First-principles data

[MS0] Ta₅Mo₄ in I4/mmm, tetragonal, (100) face, d_slab = 19.3 Å: work function = 3.99 eV
[PET-OMat-S (machine-learned potential)] Co₃Pd₃Ni in R3m, rhombohedral (remark: without LO-TO splitting): ω_max(Γ) = 256 cm-1
[PBEsol+D3] InGa5Te3Se3, neutral Se-on-Te antisite (site 1 of 3) in a sheet, 36-atom cell: VBM depth below vacuum = 5.36 eV
[HSEsol] AgBS2 in C2/c, (001) surface, 9.2 Å film: VBM depth below vacuum = 6.63 eV
[HSE] La₂AsSe in P4/mmm, tetragonal, neutral native selenium interstitial (Seᵢ), 32-atom host supercell: density of states N(E) averaged over approximately E_F ± 0.4 eV = 0.279 states/eV per atom
[HSE] Y6As2PS3 in P-1: density of states N(E) averaged over approximately E_F ± 0.4 eV = 0.275 states/eV per atom
[HSE] CaYPd₅Ge₂ in P4/mmm, tetragonal, neutral hydrogen interstitial (Hᵢ), 36-atom simulation cell, with respect to the elemental phases (remark: doubtful: it includes the strain energy of another functional's geometry): formation enthalpy = 0.00 eV
[optB86b-vdW] ScAl₂N₃ in P3m1, trigonal, neutral vacancy on the aluminum sublattice (V_{Al}) (site 2 of 4), 48-atom host supercell (remark: doubtful: the moment doesn't fit the electron count, so bands are partly filled on this k-mesh): net spin magnetization integrated over the cell = 1.849 μ_B, max. atomic spin moment m_s = 0.438 μ_B
[HSE] BaPd₂SnSb in P1̄, triclinic, strontium on the barium site (Sr_{Ba}), on 1 of 6 sublattice sites: density of states N(E) averaged over approximately E_F ± 0.4 eV = 0.411 states/eV per atom
[optB88-vdW] Sc₄CuC₂Sb in P6̄m2, hexagonal, tin on the antimony site (Sn_{Sb}), on 1 of 4 sublattice sites (remark: doubtful: it includes the strain energy of another functional's geometry): ΔE_sub = 0.38 eV
[MACE-MPA-0 (machine-learned potential)] Ta₂WC₃ in I4/mmm, tetragonal: bulk modulus = 400 GPa
[GGA-PBEsol] chalcopyrite zinc tin diarsenide, cobalt on the zinc site (Co_{Zn}), on 1 of 10 sublattice sites (remark: doubtful): ΔE_sub = 1.07 eV
[r²SCAN] ZnSnBi₂ in I4̄2d, tetragonal, (110) face, d_slab = 9.1 Å: average nearest-neighbor distance = 2.769 Å, extent of the slab's atomic coordinates along the surface normal = 7.582 Å, shortest interatomic distance = 2.698 Å
[HSE] V₂Mo₂Al₃ in R3̄m, rhombohedral, neutral vacancy on the vanadium sublattice (v_{V}), 28-atom simulation cell, with respect to the elemental phases (remark: doubtful: it includes the strain energy of another functional's geometry): formation enthalpy = 2.33 eV
[r²SCAN+D3(BJ)] Zn₆SiGe₂O₁₂ in P1, triclinic: computed VBM–CBM gap = 2.99 eV
[GGA-PBEsol] Ru₂AlSi in P4/mmm, tetragonal: density of states N(E) averaged over approximately E_F ± 0.4 eV = 0.450 states/eV per atom
[SevenNet-0 (machine-learned potential)] GdNbO₄ (gadolinium orthoniobate) in I4₁/amd, tetragonal: formation enthalpy = -3.02 eV per atom
[r²SCAN+SOC] Ca₂Zn₄Ga₃Si in P4̄m2, tetragonal, indium on the zinc site (In_{Zn}) (site 3 of 3), on 1 of 12 sublattice sites (remark: doubtful: it includes the strain energy of another functional's geometry): ΔE_sub = 0.42 eV
[GGA-PBEsol] MgZr2, (10-11) film, about 14 Å thick, with Ca for the outermost Mg: computed VBM–CBM gap = 0.00 eV
[HSE03] BaSr₈Ca₄ in I4/m, tetragonal, (100) face, d_slab = 22.1 Å: computed VBM–CBM gap = 0.00 eV
[r²SCAN] AuAg4Sn, (010) film, about 9 Å thick (on the ordered crystal's own axes), with Ga for the outermost Sn: computed VBM–CBM gap = 0.00 eV
[r²SCAN+SOC] Mg₂TaPt₃ in P4/mmm, tetragonal, (101) face, d_slab = 11.1 Å: density of states N(E) averaged over approximately E_F ± 0.2 eV = 0.433 states/eV per atom
[rev-vdW-DF2] TaMoN in P4/nmm, tetragonal, antimony on the molybdenum site (Sb_{Mo}), on 1 of 8 sublattice sites: density of states N(E) averaged over approximately E_F ± 0.4 eV = 0.300 states/eV per atom
[r²SCAN] Pd4Ni in I4/mmm, (001) surface, 9.3 Å film: work function = 5.07 eV